Computed values

Compound  Symmetry  System  Theory  Result  measured
WCrCuAl$_{5}$  P4/mmm, #123  -  SevenNet-l3i5 (machine-learned potential)  modulus of rigidity (Hill average) 37.58 GPa; aggregate Young's modulus Y (VRH) 104.4 GPa; elastic tensor component C$_{11}$ 179.0 GPa; elastic tensor component C$_{12}$ 166.5 GPa; elastic tensor component C$_{13}$ 116.6 GPa; elastic tensor component C$_{33}$ 250.1 GPa  -
ordered Hf$_{0.5}$Ti$_{0.5}$N  P-6m2, #187  -  PET-MAD-S 1.6 (machine-learned potential)  modulus of rigidity (Hill average) 188.3 GPa; aggregate Young's modulus Y (VRH) 445.4 GPa; elastic tensor component C$_{11}$ 510.0 GPa; elastic tensor component C$_{12}$ 103.6 GPa; elastic tensor component C$_{13}$ 76.62 GPa; elastic tensor component C$_{33}$ 572.2 GPa  -
ZnSnAs$_{2}$  I-42d, #122  on the lattice of ZnGeAs2  WC  modulus of rigidity (Hill average) 29.15 GPa; aggregate Young's modulus Y (VRH) 79.73 GPa; elastic tensor component C$_{11}$ 125.3 GPa; elastic tensor component C$_{12}$ 88.69 GPa; elastic tensor component C$_{13}$ 87.98 GPa  unstrained ZnSnAs2 (I-42d): Young's modulus = 98 GPa
Cd3Hg3SSe5  P3m1  -  GGA-PBEsol  modulus of rigidity (Hill average) 14.41 GPa; aggregate Young's modulus Y (VRH) 39.62 GPa; elastic tensor component C$_{11}$ 72.93 GPa; elastic tensor component C$_{12}$ 45.82 GPa; elastic tensor component C$_{13}$ 38.39 GPa; elastic tensor component C$_{33}$ 83.73 GPa  -